Computed values

nitrided SiO₂ on the (0001) and (000-1) faces of 4H-SiC, Si atom (bonded to 3 O at 1.59 to 1.65 Å and 1 N at 1.72 Å; 3.5 Å from the defect's centre; 1.7 Å into the amorphous SiO2 from the interface at the Si face (0001) of 4H-SiC) at interstitial H (charge +1; 1.4 Å into the amorphous SiO2 from the interface at the Si face (0001) of 4H-SiC) in a stack by HSE06 hybrid DFT (remark: one small model of the interface) → ground-state Si partial charge from intrinsic atomic orbitals 1.72 e